First-principles data

Within HSE, Mg2Ga2Te5 [P-3m1] is found to have a calculated least direct gap of 0.77 eV, a calculated band gap with spin-orbit coupling of 0.49 eV and a calculated least direct gap with spin-orbit coupling of 0.49 eV. MnCr2Se3S [Cm] was studied in r²SCAN shifted to the HSE06 gap, where its refractive index at 589 nm (along b) equals 4.11, its refractive index at 589 nm (at 51° from c) equals 4.31 and its refractive index at 589 nm (at 24° from a) equals 4.38. Am2ReO5 [I4/m] was studied in r²SCAN, where its nearest neighbours (Re–O) equals 1.93 Å and its nearest neighbours (Am–O) equals 2.35 Å. Zr3PdZn3 [Imm2] was studied in r²SCAN, where its nearest neighbours (Zn–Zn) equals 2.51 Å, its nearest neighbours (Pd–Zn) equals 2.53 Å, its nearest neighbours (Zr–Zn) equals 2.85 Å and its nearest neighbours (Zr–Pd) equals 2.92 Å. Pt5Cu4Al [P4/mmm] was studied in r²SCAN, where its unscreened plasma energy of free electrons equals 4.65 eV, its least unscreened plasma energy over polarisations equals 4.43 eV, its lowest plasmon equals 18.66 eV, its plasmonic quality −ε1/ε2 at 633 nm equals 0.44, its sunlight absorbed by an opaque piece equals 35 % and its daylight through a 10 nm film equals 25 %. Within r²SCAN shifted to the HSE06 gap, Ag3(NO3)2(N3) [Cmc2_1] is found to have a refractive index at 589 nm (along a) of 1.95, a refractive index at 589 nm (along b) of 1.72 and a refractive index at 589 nm (along c) of 2.36. Within r²SCAN+U, CaFeSnF6 [P4_2nm] is found to have a Curie Weiss temperature of -0.35 K. SrMg6In2 [P4/mmm] was studied in r²SCAN, where its plasma frequency equals 5.44 eV, its rms Fermi velocity equals 8.74 ×10⁵ m/s, its resistivity times mean free path equals 15.1 ×10⁻¹⁶ Ω m², its lowest plasma frequency equals 5.29 eV, its highest plasma frequency equals 5.72 eV and its resistivity times mean free path along best axis equals 13.8 ×10⁻¹⁶ Ω m². V5IrPt4 [P4/mmm] was studied in r²SCAN, where its magnetic moment equals 0.00 μB per atom. Within r²SCAN, Y3Pd12Bi [P4/mmm] (remark: metallic, and in good metals electrons carry most of the heat) is found to have a bulk over shear modulus of 2.48, a longitudinal sound speed of 4.50 km/s, a transverse sound speed of 2.31 km/s, a mean sound speed of 2.58 km/s, a Debye temperature of 298 K and a minimum lattice thermal conductivity of 0.76 W/(m K). Within r²SCAN, Sc2HfZr4Ti [P4/mmm] is found to have a mean Bader basin volume (Sc) of 13.5 Å³, a mean Bader basin volume (Hf) of 29.2 Å³, a mean Bader basin volume (Zr) of 25.7 Å³ and a mean Bader basin volume (Ti) of 22.6 Å³. Experiment gives TlMnCl3 (G0, cubic perovskite, Pm-3m) a refractive index of 1.9459 (at 577 nm, 337 K). Within r²SCAN+U+rVV10 shifted to the HSE06 gap, TlMnCl3 [Pnma] is found to have a refractive index at long wavelengths of 2.00, an electronic permittivity of 3.99, a refractive index at 589 nm of 2.05, a birefringence at long wavelengths of 0.013, a birefringence at 589 nm of 0.019 and a Abbe number of 25. Pd15CuZn4 [P4/mmm] was studied in r²SCAN, where its reflectance (450 nm) equals 62 %, its reflectance (550 nm) equals 62 %, its reflectance (633 nm) equals 64 % and its reflectance (650 nm) equals 65 %. Ti13Te24 [P-1] was studied in r²SCAN+rVV10, where its mean Bader basin volume (Ti) equals 11.1 Å³ and its mean Bader basin volume (Te) equals 35.1 Å³. RhPd2Cu5 [I4/mmm] was studied in r²SCAN, where its bulk modulus equals 178 GPa. Within r²SCAN, Nb2Ru5GeB2 [P4/mbm] is found to have a mean interband ε2 from 800 to 2500 nm of 16.